Computed values

DFT (PBEsol) gives gallium nitride (GaN) (-2% uniaxial strain parallel to [1-100]) a lattice parameter a of 3.139 Å, a cell parameter along the c axis of 5.199 Å, a density ρ of 6.183 g/cc, an avg. NN distance rNN of 1.932 Å, a shortest center-to-vertex distance in the Ga coordination polyhedron of 1.932 Å and a maximum first-shell Ga–neighbour separation r_max of 1.950 Å. Experimentally, unstrained GaN (P63mc) has a density of 6.15 g/cm³ (298 K). Experimentally, unstrained GaN (hexagonal, P63mc) has a = 3.18, c = 5.166 Å. SevenNet-l3i5 (machine-learned potential) predicts that tetragonal TaWC2 [P4/mmm] (ε_biax = +2.4% in the (001) plane, all other strains zero) has an energy difference ΔE with respect to the unstrained lattice of 27.15 meV atom⁻¹ and a mean in-plane normal stress in the tension-positive convention of 15.37 GPa. DFT (LDA) gives SnGe [I-4m2] (+1.6% biaxial strain in the (001) plane) a calculated energy band gap of 0.00 eV. rSCAN predicts that tetragonal CaCdF4 [P4/mmm] (remark: doubtful: it includes the strain energy of another functional's geometry) has an enthalpy of formation of -3.35 eV/atom.